Calculated properties

Formula & Symmetry & Case & experiment & Method & IP [eV] \\
\hline
SnHfSe$_3$ & P2$_1$/m & two-dimensional (2D) nanosheet, 2-layer stack & - & r²SCAN+rVV10 & 5.07 \\
MgZn5O6 & C2/m & (100) surface, 12.8 Å film & - & DFT-PBEsol & 5.14 \\
Gd2S3-type yttrium sesquioxide & - & (001) surface plane, film 6.4 angstroms in thickness & - & DFT-PBEsol & 7.31 \\
Mg$_2$CdZnO$_4$ & I$\bar{4}$2m & (100) surface plane, film 11.8 angstroms in thickness & - & DFT (LDA) & 6.32 \\
CrBO$_4$ & I$\bar{4}$ & (100) surface plane, film 4.6 angstroms in thickness & - & DFT-PBEsol & 6.50 \\
GaP (gallium monophosphide) & P4$_2$/mnm & (100) surface plane, film 13.3 angstroms in thickness & GaP (F-43m): ionisation energy 5.65 eV ((100) face, cleaned and annealed surface, UV photoemission) & revTPSS & 5.37 \\
RhTeBr & P2$_1$/m & two-dimensional (2D) nanosheet, 2-layer stack & - & rVV10 & 5.99 \\
YTeBr & Pmmn & sheet, 2 layers & - & DFT (LDA) & 5.66 \\
EuZnSbF & - & thin film exposing the (100) face, around 8 angstroms thick, outermost antimony swapped out for phosphorus & - & DFT-PBEsol & 2.46 \\
Cs2SnBrI3 & Immm & (100) surface, 5.8 Å film & - & DFT-HSE06 & 5.06 \\
SnP$_2$O$_6$F$_2$ & P$\bar{3}$ & two-dimensional (2D) nanosheet, 2-layer stack & - & DFT (LDA) & 8.87 \\
CuMoO$_4$ (cupric molybdate) & Cmcm & (110) surface plane, film 4.8 angstroms in thickness & - & DFT-PBEsol & 7.24 \\